rev-vdW-DF2 run on reaction Ti(CH3)Cp2* → Ti(CH3)(Cp)* + (Cp)* on Si-terminated TiSi(210) (axes b < c < a) (remark: the barrier may be too low, as DFT didn't follow the whole path) finished: TS Ti···C distance (bond cleavage) = 3.08 Å, TS imaginary mode frequency with a frozen slab (absolute value) = 110 cm^-1, net charge on the adsorbate at the saddle point (Bader partitioning) = -0.35 e, ZPVE correction to the forward barrier height = -0.12 eV
rev-vdW-DF2 run on reaction Ti(CH3)2(Cp)* → Ti(CH3)(Cp)* + CH3* on Si/Ti-terminated C54-TiSi2(131) (axes a < b < c) finished: TS Ti···C distance (bond cleavage) = 2.79 Å, TS imaginary mode frequency with a frozen slab (absolute value) = 169 cm^-1, net charge on the adsorbate at the saddle point (Bader partitioning) = -0.46 e, ZPVE correction to the forward barrier height = -0.03 eV